First-principles data

Task: estimate the SevenNet-l3i5 (machine-learned potential) result for ScInO3 (space group No. 155).
Answer: second-order elastic constant C44 65.44 GPa

Q: What does MACE-MPA-0 (machine-learned potential) give for TaNbSe8 (space group No. 89)?
A: The second-order elastic constant C44 is 28.30 GPa.

Q: What does PET-OMAD-S (machine-learned potential) give for B5P3As2 (space group R3m)?
A: The second-order elastic constant C44 is 107.4 GPa, the polycrystalline Poisson's ratio ν (Hill average) is 0.182, the theoretical Vickers hardness (H_v, empirical model) is 18.09 GPa, the polycrystalline longitudinal elastic wave velocity v_l is 8.794 km s⁻¹, the transverse elastic wave velocity in the polycrystal is 5.484 km s⁻¹ and the elastic Debye temperature θ_D is 777.8 K.

Q: What does PET-OMat-S (machine-learned potential) give for YScInN3 (space group No. 156)?
A: The second-order elastic constant C44 is 75.56 GPa, the polycrystalline Poisson's ratio ν (Hill average) is 0.262, the polycrystalline longitudinal elastic wave velocity v_l is 6.801 km s⁻¹, the transverse elastic wave velocity in the polycrystal is 3.864 km s⁻¹ and the elastic Debye temperature θ_D is 542.9 K.

Q: What does EAM (force field) give for Ti2AgCu (space group P4mm) (remark: doubtful: it relaxed to a cell whose proportions differ from the given one's by over 8%)?
A: The second-order elastic constant C44 is 68.54 GPa, the polycrystalline Poisson's ratio ν (Hill average) is 0.366, the polycrystalline longitudinal elastic wave velocity v_l is 4.469 km s⁻¹, the transverse elastic wave velocity in the polycrystal is 2.052 km s⁻¹ and the elastic Debye temperature θ_D is 270.9 K.

Task: estimate the DFT-PBE result for In2PSb (space group No. 115) (remark: doubtful).
Answer: second-order elastic constant C44 29.24 GPa, polycrystalline Poisson's ratio ν (Hill average) 0.297, theoretical Vickers hardness (H_v, empirical model) 3.235 GPa, polycrystalline longitudinal elastic wave velocity v_l 3.824 km s⁻¹, transverse elastic wave velocity in the polycrystal 2.053 km s⁻¹ and elastic Debye temperature θ_D 216.7 K

Task: estimate the MACE-MPA-0+D3(BJ) (machine-learned potential) result for ScAl3O6 (space group No. 146).
Answer: second-order elastic constant C44 112.4 GPa, polycrystalline Poisson's ratio ν (Hill average) 0.268, polycrystalline longitudinal elastic wave velocity v_l 9.612 km s⁻¹, transverse elastic wave velocity in the polycrystal 5.415 km s⁻¹ and elastic Debye temperature θ_D 854.3 K

Q: What does PET-OMAD-S (machine-learned potential) give for InNbC2 (space group No. 186)?
A: The second-order elastic constant C44 is 38.48 GPa, the polycrystalline Poisson's ratio ν (Hill average) is 0.370, the polycrystalline longitudinal elastic wave velocity v_l is 5.568 km s⁻¹, the transverse elastic wave velocity in the polycrystal is 2.527 km s⁻¹ and the elastic Debye temperature θ_D is 343.3 K.

Q: What does PBE+D3(BJ) give for In2TeSe (space group R3m)?
A: The second-order elastic constant C44 is 11.04 GPa and the polycrystalline Poisson's ratio ν (Hill average) is 0.262.

Q: What does PET-OMat-S (machine-learned potential) give for Sc2AlN3 (space group No. 139)?
A: The second-order elastic constant C44 is 173.7 GPa, the polycrystalline Poisson's ratio ν (Hill average) is 0.192, the polycrystalline longitudinal elastic wave velocity v_l is 9.878 km s⁻¹, the transverse elastic wave velocity in the polycrystal is 6.096 km s⁻¹ and the elastic Debye temperature θ_D is 909.4 K.

Q: What does MACE-MPA-0 (machine-learned potential) give for Pt2IrIn (space group P4/mmm)?
A: The second-order elastic constant C44 is 96.08 GPa, the polycrystalline Poisson's ratio ν (Hill average) is 0.346, the polycrystalline longitudinal elastic wave velocity v_l is 4.116 km s⁻¹, the transverse elastic wave velocity in the polycrystal is 1.996 km s⁻¹ and the elastic Debye temperature θ_D is 263.7 K.

Q: What does PET-MAD-S 1.6 (machine-learned potential) give for Ta2VN3 (space group No. 187)?
A: The second-order elastic constant C44 is 219.2 GPa.

Task: estimate the PBE+D3(BJ) result for Cd2AsI (space group No. 156) (remark: doubtful).
Answer: second-order elastic constant C44 2.52 GPa and polycrystalline Poisson's ratio ν (Hill average) 0.410

Q: What does PET-OMAD-S (machine-learned potential) give for BiTaS2 (space group No. 166)?
A: The second-order elastic constant C44 is 16.76 GPa, the polycrystalline Poisson's ratio ν (Hill average) is 0.338, the polycrystalline longitudinal elastic wave velocity v_l is 3.812 km s⁻¹, the transverse elastic wave velocity in the polycrystal is 1.886 km s⁻¹ and the elastic Debye temperature θ_D is 234.7 K.

Q: What does PET-OMat-S (machine-learned potential) give for YNbC2 (space group No. 166)?
A: The second-order elastic constant C44 is 151.5 GPa, the polycrystalline Poisson's ratio ν (Hill average) is 0.214, the polycrystalline longitudinal elastic wave velocity v_l is 7.688 km s⁻¹, the transverse elastic wave velocity in the polycrystal is 4.639 km s⁻¹ and the elastic Debye temperature θ_D is 644.2 K.

Q: What does PET-OMat-S (machine-learned potential) give for Li2GeMoO6 (space group No. 148)?
A: The second-order elastic constant C44 is 111.6 GPa, the polycrystalline Poisson's ratio ν (Hill average) is 0.218, the polycrystalline longitudinal elastic wave velocity v_l is 7.794 km s⁻¹, the transverse elastic wave velocity in the polycrystal is 4.678 km s⁻¹ and the elastic Debye temperature θ_D is 720.8 K.